Simulation summary

Within SevenNet-l3i5+D3(BJ) (machine-learned potential), a neutral B vacancy (site 3 of 5) in B5SbAs4 (space group R3m, No. 160) (vs. pure elements, 30 atoms/cell) is found to have a defect formation energy of 1.3 eV. A neutral N interstitial in c-BN (B-rich environment, 54 atoms per supercell) was studied in DFT-r2SCAN, where its defect formation energy equals 12.5 eV. Within DFT-HSE06, a neutral S interstitial in CuHgSI (space group Pna21, No. 33) (vs. pure elements, 32 atoms/cell) (remark: doubtful: it includes the strain energy of another functional's geometry) is found to have a defect formation energy of 1.3 eV. Within MACE-MPA-0+D3(BJ) (machine-learned potential), a neutral O vacancy (site 4 of 6) in MgCdZn4O6 (space group Pm, No. 6) (vs. pure elements, 24 atoms/cell) is found to have a defect formation energy of 3.1 eV. Within MACE-MPA-0 (machine-learned potential), a neutral Rh-on-Nb antisite (site 1 of 7) in Nb13Rh3 (space group Amm2, No. 38) (Nb-rich environment, 32 atoms per supercell) is found to have a defect formation energy of 0.5 eV. Within r²SCAN+D3(BJ), a neutral Ag vacancy (site 1 of 2) in Ag2HgI4 (space group I-4, No. 82) (vs. pure elements, 35 atoms/cell) (remark: doubtful: it includes the strain energy of another functional's geometry) is found to have a defect formation energy of 1.0 eV. Within DFT-PBEsol, a neutral Al vacancy in Ba2CaPt7Al2 (space group R-3m, No. 166) (vs. pure elements, 48 atoms/cell) (remark: doubtful: it relaxed to a cell whose proportions differ from the given one's by over 8%) is found to have a defect formation energy of 2.7 eV. Within PET-OMat-S (machine-learned potential), a neutral Ru vacancy in YMnRuC2 (space group I-4m2, No. 119) (vs. pure elements, 25 atoms/cell) is found to have a defect formation energy of 1.5 eV. A neutral Ag-on-La antisite in La2Ag3InAl4 (space group P-4m2) (30-atom cell, from the pure elements) was studied in DFT-r2SCAN, where its defect formation energy equals 3.6 eV. A neutral W-on-Se antisite (site 5 of 6) in TaW3S2Se6 (space group Pm, No. 6) (vs. pure elements, 24 atoms/cell) was studied in OFR2 (remark: doubtful: it includes the strain energy of another functional's geometry), where its defect formation energy equals 5.5 eV. Within DFT-r2SCAN, a neutral Ga-on-Al antisite (site 3 of 3) in In3GaAl3N7 (space group Cm) (42-atom cell, from the pure elements) is found to have a defect formation energy of 1.9 eV. Within PET-OMat-S (machine-learned potential), a neutral Cr vacancy in BaCrNiAs2 (space group I-4m2, No. 119) (vs. pure elements, 25 atoms/cell) is found to have a defect formation energy of 0.4 eV.